Simulation summary

Formula  Space group  Case  Theory  Remark  Result
AlIn3Ga2As6  P1, #1  -  PBE+D3  -  computed electronic band gap 0.16 eV
Ag3Zn  C2/m  -  PET-OMat-S (machine-learned potential)  without LO-TO splitting  highest Γ-point phonon frequency 167 cm-1
Cs2ClI  R-3m  (11-20) surface, 10.0 Å film  PW91  -  CBM depth below vacuum 1.45 eV
MgHg2S2Se  P3m1  (11-20) surface, 6.4 Å film  PBE+D4  -  CBM depth below vacuum 4.46 eV
HfSeTe  P3m1, #156  -  rev-vdW-DF2  -  density of electronic states g(E) within roughly 0.2 eV on either side of the Fermi level 0.151 states/eV per atom; mean magnitude of the group velocity on the Fermi surface 3.567 10⁵ m/s
FeB-type titanium monosilicide(001) slab  -  5.0 Å film  PBE  -  avg. NN distance r_NN 2.472 Å; vertical distance between the film's topmost and bottommost nuclei 4.353 Å; separation of the closest pair of atoms 2.386 Å
InAlS3  R3c, #161  titanium on the indium site (Ti_In), 1 in 6  PBE  -  computed widest DOS gap near the Fermi level E_F 1.168 eV; computed highest occupied to lowest unoccupied eigenvalue gap 0.000 eV
LaAgAl3  I4mm  (100) surface, 6.6 Å film  PBE  -  density of electronic states g(E) within roughly 0.2 eV on either side of the Fermi level 0.559 states/eV per atom
In2GaN2As(11-20) slab  P3m1, #156  3.6 Å film  PBE+D3(BJ)  -  computed minimum direct energy gap 1.653 eV
Ga3Al3Sb5P  Cm, #8  -  PET-OMAD-S (machine-learned potential)  -  bulk elastic modulus 53 GPa
nickel tungsten oxide  P2/c, #13  -  PBEsol  -  separation of the closest pair of atoms 1.811 Å
Bi2Sb2S3Te3  Cm, #8  2D sheet, 1 layer  HSE06@PBE  -  valence band maximum below the vacuum level 5.43 eV